DFT results

According to r2SCAN+rVV10, the (110) CrNb₂Ta₂N₅ surface in I4mm (6.5 Å thick film) (remark: not the ground state) has a spin polarization near E_F of 1.35 % and a maximum site-projected spin moment of 3.009 μB.
According to HSE12s, a slab model of the (100) surface of Au₃Mn (~8 Å thick, outermost Au replaced by Ag) (remark: doubtful) has a spin polarization near E_F of -16.33 %.
According to DFT-HSE06, fluorine at the oxygen position in SnCrO₂ in R-3m (substitution level 1/14) has a spin polarization near E_F of 2.21 %, a total spin magnetic moment of the cell of 20.77 μB and a maximum site-projected spin moment of 2.668 μB.
At the DFT-PBEsol level, hafnium at the scandium position in InCoIrSc in F-43m (substitution level 1/8) (remark: doubtful) shows a spin polarization near E_F of 6.87 %, a total spin magnetic moment of the cell of 0.706 μB and a maximum site-projected spin moment of 0.132 μB.